DFT results

Formula, Space group, Case, Functional, Remark, Surface energy [J/m2]
Y2PtSi (0 0 1) surface, "P21/m, #11", 14.6 Å film, HSE06, doubtful: it includes the strain energy of another functional's geometry, 1.30
Sc2Pd3Sn2, R3m, "(11-20) surface, 11.3 Å film", LDA, doubtful: it includes the strain energy of another functional's geometry, 1.53
SrAg5In, I-4m2, "(100) surface, 3.6 Å film", vdW-DF-C09, doubtful: it includes the strain energy of another functional's geometry, 1.21
CaV2Ga4, I4/mmm, "(101) surface, 4.0 Å film", PET-OMAD-S (machine-learned potential), -, 1.44
LiMgInO3 (0 1 0) surface, "Imm2, #44", 10.7 Å film, SevenNet-0+D3(BJ) (machine-learned potential), -, 1.16
PtAg (10-10) surface, "P-3m1, #164", 9.6 Å film, GGA-PBEsol, "doubtful: the cells may differ in a second way, such as a distortion that only some of them made, so their differences needn't come from the stated change", 1.37
FePdP, P4/nmm, "(100) surface, 10.8 Å film", HSE06, doubtful: it includes the strain energy of another functional's geometry, -0.35
PtNi3 (11-20) surface, "R-3m, #166", 7.8 Å film, MACE-MPA-0 (machine-learned potential), -, 2.31
K2PdS2, Cmc21, "(010) surface, 5.7 Å film", r2SCAN+SOC, doubtful: it includes the strain energy of another functional's geometry, 0.39
Sn4Bi2P (10-11) surface, "R-3m, #166", 11.0 Å film, HSE06, doubtful: it includes the strain energy of another functional's geometry, 0.38
B2 TmCd (1 1 0) surface, -, 5.2 Å film, GGA-PBEsol, -, 0.88
EuHg3 (0001) surface, "P63/mmc, #194", 5.0 Å film, GGA-PBEsol, not the ground state, 0.62
NbW2 (1 0 0) surface, "Cmmm, #65", 9.6 Å film, MS-PBEl, doubtful: it includes the strain energy of another functional's geometry, 3.79
Pt4Zn3Ga (1 0 0) surface, "I4/mmm, #139", 6.0 Å film, HSE06, doubtful: it includes the strain energy of another functional's geometry, 1.60
Sc5NiAg4 (1 1 0) surface, "P4/mmm, #123", 9.3 Å film, LDA, doubtful: it includes the strain energy of another functional's geometry, 1.47
BaYAg2 (1 1 0) surface, "P4/mmm, #123", 5.3 Å film, r²SCAN, -, 0.66